Calculated properties

the reaction Al(N(CH3)2)2Br* → Al(N(CH3)2)2* + Br* on Al-terminated Al3Ta(110) by rev-vdW-DF2 (remark: this method missed its lab check; the top lies below the separated reactants or products) -> Ea from the adsorbed reactant 0.52 eV, transition-state energy referenced to the vapour-phase reactant -2.63 eV
amorphous SiO2 surface with an OH density of 4.1 nm⁻², tetrakis(dimethylamido)hafnium adsorbed on a full inhibitor layer of HCOOH (bound by HCOOH + OH* → CHO2* + H2O; 4.1 per nm²), less one molecule per cell,, 1.45 nm² cell by ωB97M-V//r2SCAN+rVV10 (remark: not checked against measurements; one patch of a glass that a learned potential made; the slab has a lower form) -> adsorption energy of the intact molecule, negative when bound -1.18 eV
gaseous WCp(NO), name: (cyclopentadienyl)(nitrosyl)tungsten by PBE0-D3(BJ)//ωB97X-D3(BJ) (remark: not checked against measurements; a ground state's spin is unsure) -> first vertical ionization energy 6.69 eV, AIE 6.52 eV, vertical electron affinity 1.23 eV, EA_ad 1.33 eV
gas-phase reaction WBr4 + NH3 → WBr3(NH2) + HBr by CCSD(T)//PBE0-D3(BJ) (remark: not checked against measurements; the barrier from the reactants' complex may be much higher) -> enthalpy of activation at 298 K (one step, relative to separated reactants) 56.0 kJ mol⁻¹
gaseous CO(OH)2, name: carbonic acid by ωB97X-D3(BJ) -> shortest C–O bond distance 1.202 Å, longest bonded C–O distance 1.336 Å, O–H bond length 0.966 Å
4-layer stack of H-MoTe2 in AbA BcB CaC AbA stacking, sites lettered from the bottom, anions in capitals, in an applied vertical field D/ε0, positive upward, atoms held fixed by HSE06 on r2SCAN+rVV10 geometries (remark: not checked against measurements) -> calculated energy gap in an applied field of -2 V/nm 1.137 eV, calculated energy gap in an applied field of 0 V/nm 1.336 eV, calculated energy gap in an applied field of 2 V/nm 0.823 eV
the aqueous conversion of [Cu(OH)3(H2O)]⁻ (square planar, doublet) to [Cu(OH)3]⁻ (T-shaped, doublet), balanced by liquid water by ωB97M-V/SMD//B3LYP-D4 with no outer waters (remark: not checked against measurements) -> change in standard Gibbs free energy at 25 °C 1.7 kJ mol⁻¹
the gas-phase reaction V(iPr)Cl3 → VCl3 + iPr by a collision-limit estimate on r2SCAN-D4//PBE0-D3(BJ) (remark: not checked against measurements) -> upper limit of log10 k∞ (k∞ in s⁻¹) at 200 °C 0.6, upper limit of log10 k∞ (k∞ in s⁻¹) at 300 °C 3.8, upper limit of log10 k∞ (k∞ in s⁻¹) at 400 °C 6.1
GaAs (space group F-43m), ordered alloy with Mg on 1 of 8 Ga sites, neutral Ga7MgAs8 cell of symmetry F-43m, in shear on (111) along [11-2], other stresses relaxed by RPBE (remark: not checked against measurements; earlier instabilities weren't tested) -> ideal shear strength τ_max (first peak of true stress vs. strain) 4.14 GPa, γ_eng at τ_peak 30.2 %, relative change in theoretical shear strength compared with the undoped material -21.8 %
bare molybdenum(110), reaction Ru(C6H6)(chd) → C12H13Ru* + H* (by C-H scission; Ru(C6H6)(chd) = (benzene)(1,3-cyclohexadiene)ruthenium), 1.12 nm² cell, gas at 10 Pa by transition-state theory on rev-vdW-DF2//r2SCAN+rVV10 (remark: this method missed its lab check on sticking probabilities; assumes that the H is carried off; crowded by its periodic images; the adsorbed molecule has a nearly broken bond) -> log10 of the net rate per site in s⁻¹ at 150 °C, for this reaction in the absence of competing ones -1.7, log10 of the net rate per site in s⁻¹ at 250 °C, for this reaction in the absence of competing ones 1.1, log10 of the net rate per site in s⁻¹ at 350 °C, for this reaction in the absence of competing ones 3.0, log10 of the net rate per site in s⁻¹ at 450 °C, for this reaction in the absence of competing ones 3.9
HfO2(-111) (monoclinic, clean surface), F atom (in F5W; bonded to W; F-W 1.86 Å; one of 2 alike) of reacted WF6 (split into F5W (on Hf and O) and F (on Hf)), coverage 0.76 per nm² by PBEsol ΔSCF on r2SCAN+rVV10 geometries (remark: not checked against measurements; other products may be lower) -> chemical shift ΔEb of the fluorine 1s binding energy relative to fluorine bonded to tungsten in WF6 vapour -3.69 eV
N–Re pair (neutral atoms, isolated), lowest electronic state found, relative to the separate atoms by scalar-relativistic r2SCAN (remark: not checked against measurements; lacks spin-orbit coupling, which matters here) -> interatomic potential at 0.8 Å 134.3 eV, interatomic potential at 0.9 Å 74.37 eV, interatomic potential at 1 Å 40.09 eV, interatomic potential at 1.1 Å 20.06 eV, interatomic potential at 1.2 Å 8.197 eV, interatomic potential at 1.3 Å 1.097 eV
H interstitial in an amorphous In-Zn mixed oxide (In:Zn = 5:1 by moles of metal), 174-atom sample no. 7, Fermi level at the conduction band minimum, against ½H2 by DFT-r2SCAN (remark: a learned potential made the glass; not checked against measurements; the trap may ionise in a larger cell) -> defect formation energy at the lowest-energy site (q = -1, OH beside two trapped electrons) 0.78 eV
amorphous In-Ga-Zn oxide (In:Ga:Zn = 2:3:1), O atom (bonded to 2 In and 1 Ga; 3.86 Å from the defect) at interstitial H (charge +1; as a hydroxyl; nearest metals Ga at 2.4 Å, In at 2.6 Å, In at 2.9 Å, Zn at 3.0 Å and Ga at 3.1 Å) by DFT-r2SCAN (remark: such values missed their lab check; a learned potential made the glass; includes a lasting rearrangement of the glass) -> ¹⁷O quadrupolar coupling constant C_Q 4.83 MHz, EFG asymmetry parameter η 0.41
La,Nb co-doped antipolar orthorhombic Pbca ZrO2 with 12.5% La and 12.5% Nb on the cation sites, stress-free, one quasi-random Zr24La4Nb4O64 cell by DFT-PBEsol (remark: not checked against measurements; the polar phase is strongly distorted) -> energy relative to the polar orthorhombic Pca2_1 phase 4.6 meV per formula unit
the gas-phase dissociative electron attachment e⁻ + MgCl(OiPr) → MgCl⁻ + OiPr by B2GP-PLYP-D3(BJ)//ωB97X-D3(BJ) (remark: not checked against measurements) -> reaction threshold energy from thermochemistry at 0 K 2.64 eV
ZrO2 in the monoclinic P21/c structure, cation sublattice 12.5% occupied by Ta and 3.12% vacant to compensate the dopant charge, stress-free, one quasi-random Zr27Ta4O64 cell by DFT-r2SCAN (remark: not checked against measurements) -> shortest lattice parameter of the pseudocubic cell 5.132 Å, middle pseudocubic lattice parameter 5.209 Å, max(apc, bpc, cpc) 5.302 Å
beta-Ga2O3 (space group C2/m), C on O's site, charge -2, on the O site with 4 Ga at 1.87 to 2.07 Å, atom: C with 4 Ga at 1.86 to 1.95 Å, part of the defect by DFT-r2SCAN -> ground-state Bader charge of C -1.52 e
*CH3C(CH)OH → *CH3C(CH)O + *H over Ru(10-15) by harmonic transition-state theory on rev-vdW-DF2 (remark: this method missed its lab check on barriers) -> log10 k_fwd (s⁻¹) at 200 °C 10.3, log10 k_fwd (s⁻¹) at 300 °C 10.9, log10 k_fwd (s⁻¹) at 400 °C 11.3, log10 of the reverse reaction rate per site in s⁻¹ at unit coverages and 300 °C 3.6
oxygen interstitial (O_i) in amorphous InGaZnO4, at a site where it rests at charge 0 as a peroxide ion, with O bonded to Ga at 1.84 Å, In at 2.18 Å, and O bonded to Zn at 1.98 Å, Zn at 2.02 Å by HSE06 (relaxed in HSE06) (remark: a learned potential made the glass; not checked against measurements, and a related check on crystals missed; one site in one model) -> effective correlation energy U_eff -0.69 eV
scandium monosilicide (space group Cmcm), 0.2 at.% excess Sc by RPBE + transition-state theory with r2SCAN vibrations (remark: the same calculation in r2SCAN missed its lab check on diffusion in compounds; a lower path may exist) -> -d ln D/d(1/kBT) at 300 °C, D being the net-transport (not tracer) diffusivity of Sc along a 3.02 eV, log10 D_Sc (cm²/s) at 100 °C, ∥ a, net transport, not tracer -43.6, log10 D_Sc (cm²/s) at 300 °C, ∥ a, net transport, not tracer -29.3, log10 D_Sc (cm²/s) at 400 °C, ∥ a, net transport, not tracer -25.4
(001)-oriented silicon (2×1 surface, bare apart from the active site), band of the antisymmetric Si-H stretch of SiH2 bonded to two Si (one mode per cell) at the reacting site before the step SiH2* → Si* + H2(g) (bridging the two atoms of one dimer (Si and Si)), 2.4 nm² cell by DFT-PBEsol -> average bond length for the stretching mode 1.499 Å
B20 PdAl by DFT-r2SCAN (remark: not checked against measurements) -> G/A (ballistic) across (001) 0.410 ×10¹⁵ S/m², G/A (ballistic) across (110) 0.399 ×10¹⁵ S/m², G/A (ballistic) across (111) 0.413 ×10¹⁵ S/m², average Sharvin conductance per unit area over all plane orientations 0.408 ×10¹⁵ S/m²
the gas-phase reaction HfCl4 + Si(OH)2(OSiH3)2 → Hf(OSi(OH)(OSiH3)2)Cl3 + HCl, second reactant: a molecular model of a geminal silanol; surface modeled: silica by r2SCAN-D4//ωB97X-D3(BJ) (remark: not checked against measurements; the saddle lies below the separated products; another of the model's groups binds in the highest saddle, which may lie too low) -> H(TS) − H(separated reactants) at 298 K on the singlet (S = 0) surface -28.9 kJ mol⁻¹